[DFT-PBEsol] Ir₃Co₂ intermetallic (No. 166), (101̄1) surface, d_slab = 6.9 Å: calculated band gap = 0.00 eV
[DFT-PBEsol] ordered Sb₂S₀.₅Te₂.₅, 2D form: lattice constant a = 4.171 Å, lattice constant b = 7.205 Å, height between the outermost atoms = 7.338 Å
[DFT-PBEsol] Lu₄S₃O₄ (No. 38): electron effective mass = 0.30 m_e
[DFT-PBEsol] Ca2Mn3NiAs4 (P-4m2): magnetic moment = 0.96 μB/atom
[MACE-MPA-0 (machine-learned potential)] γ-lead tetragermanate, neutral oxygen-site vacancy (site 2 of 5), 28 atoms per supercell, pure elements as reference: formation energy = 3.61 eV
[DFT-PBEsol] NiAuAgIn₂ intermetallic (No. 156), neutral interstitial silver, 30-atom simulation cell: density of states within about 0.4 eV of the Fermi level = 0.496 states/eV per atom
[r²SCAN+SOC] La8Ag2Al (C2/m): density of states within about 0.4 eV of the Fermi level = 1.004 states/eV per atom
[PET-MAD-S 1.6 (machine-learned potential)] AgInTiS₃ (silver indium titanium sulfide) (No. 63): bulk modulus = 57 GPa
[DFT-PBEsol] HfZrMoIr intermetallic (No. 216): density of states within about 0.2 eV of the Fermi level = 0.831 states/eV per atom, mean Fermi velocity = 3.887 10⁵ m/s, shear modulus (Hill average) = 88.49 GPa, Young's modulus (Hill average) = 231.4 GPa, elastic constant C11 = 347.8 GPa, elastic constant C12 = 126.2 GPa
[DFT-PBEsol] Sc3ZrPd2 (P4/mmm): density of states within about 0.2 eV of the Fermi level = 0.932 states/eV per atom, shear modulus (Hill average) = 39.75 GPa, Young's modulus (Hill average) = 105.2 GPa, elastic constant C11 = 151.7 GPa, elastic constant C12 = 79.01 GPa, elastic constant C13 = 79.78 GPa
[r²SCAN+D3(BJ)-ATM] Y₆PdBi₂ intermetallic (No. 189), (101̄0) surface, d_slab = 7.2 Å: work function = 3.12 eV
[DFT-r2SCAN] Li4WO5 (P-1): lattice constant a = 5.060 Å, lattice constant b = 5.094 Å, lattice constant c = 7.704 Å
[DFT-r2SCAN] Ba₂PdZn₃Ga₄ intermetallic (No. 115), neutral gallium-site vacancy (site 1 of 3), 30 atoms per supercell, pure elements as reference: formation energy = 0.84 eV
[PBEsol+DMFT] Ba₂NiO₄ (barium nickel oxide) (No. 139), (001) surface, d_slab = 6.4 Å: largest lasting moment of a d shell in the paramagnet = 0.214 μB, largest instantaneous moment of a d shell = 1.246 μB, mass enhancement of the quasiparticles = 1.242
[DFT-HSE06] Sc3InGaN5 (Imm2), (010) surface, 4.5 Å film: mean distance to the nearest neighbour = 2.154 Å, distance between the film's outermost nuclei = 2.574 Å, shortest distance between two atoms = 2.062 Å
[DFT-r2SCAN] Ba₄GeTeIBr (No. 10): shear modulus (Hill average) = 13.38 GPa, Young's modulus (Hill average) = 33.48 GPa, energy of mixing from Ba4GeTeI2 and Ba4GeTeBr2 in the P2/m structure = -7.134 meV/atom, Poisson's ratio (Hill average) = 0.251, longitudinal speed of sound in a polycrystal = 2.951 km/s, transverse speed of sound in a polycrystal = 1.700 km/s
[mBEEF] ordered GaP₀.₄As₀.₆ (No. 44) (remark: doubtful: it includes the strain energy of another functional's geometry): formation energy = -0.43 eV/atom
[PET-OMAD-S (machine-learned potential)] Sc₆Si₂C (No. 225), hafnium-for-scandium substitution, substituted fraction x = 1/24: substitution energy = 0.30 eV
[DFT-HSE06] CaLa₄Ag₅ intermetallic (No. 123), (110) surface, d_slab = 5.2 Å: calculated band gap = 0.00 eV
[DFT-PBEsol] FeRhNi6 (P4/mmm), Ru substituting for Fe, 1 in 4: substitution energy = 0.89 eV
[HSE12s] ordered RbAlSe₀.₅S₁.₅ (No. 1): calculated band gap = 4.15 eV
[MGGAC] Ba₅Mg₄In₄ intermetallic (No. 2), neutral barium-site vacancy (4-fold site), 26-atom simulation cell: density of states within about 0.4 eV of the Fermi level = 0.721 states/eV per atom
[DFT-PBEsol] MgZr₆Al intermetallic (No. 123): density of states within about 0.4 eV of the Fermi level = 0.929 states/eV per atom
[DFT (LDA)] ilmenite nickel(II) titanate, bismuth-for-titanium substitution, substituted fraction x = 1/8 (remark: not the ground state; doubtful: it includes the strain energy of another functional's geometry): substitution energy = 7.36 eV
[r²SCAN+rVV10] delafossite cuprous aluminate (No. 166), arsenic-for-aluminum substitution, substituted fraction x = 1/7: substitution energy = 7.58 eV
[DFT-PBEsol] Ba2MgAu4Ge3 (P-4m2), neutral Mg-on-Au antisite (site 3 of 3), 30-atom cell, from the pure elements: formation energy = 1.34 eV
[DFT-PBEsol] TiNb5 (Cmmm), (100) surface, 6.9 Å film: work function = 4.67 eV
[DFT-PBEsol] Au3AgIn3Sn (Pmm2): volume = 20.5 Å³/atom
[DFT-r2SCAN] Fe3Ge (Pm-3m) (remark: doubtful): spin polarisation near the Fermi level = 2.63 %
[DFT-r2SCAN] Al4SbTe3 (I4/mmm): calculated band gap = 0.00 eV
[AM05+U] SrLa₂ZrO₆ (strontium lanthanum zirconium oxide) (No. 146), tantalum-for-zirconium substitution, substituted fraction x = 1/4: net spin moment of the cell = 0.999 μB, largest spin moment on one atom = 0.428 μB
[SOGGA] TaNi₉Sb₂ (tantalum nickel antimonide) (No. 123), titanium-for-tantalum substitution, substituted fraction x = 1/4: density of states within about 0.4 eV of the Fermi level = 0.636 states/eV per atom